Calculated properties

We ran a calculation of effective masses (r2SCAN on HSE06's structure, without spin-orbit coupling) on TaTlO3F2 [Cc, no. 9] (remark: or more) and found that its hole mass in the heaviest direction is 50 mₑ.